Task: estimate the HSE06 result for interstitial H in amorphous In-Y oxide (In:Y = 5:1) (remark: a learned potential made the glass; probably too shallow; leaves out levels buried in the valence band).
Answer: σ(occupied KS H level) over sites, q = -1 0.16 eV

Task: estimate the HSE06 result for H at an interstitial site in amorphous In-La oxide (In:La = 5:1 at. ratio) (remark: a learned potential made the glass; probably too shallow; leaves out levels buried in the valence band).
Answer: σ(occupied KS H level) over sites, q = -1 0.29 eV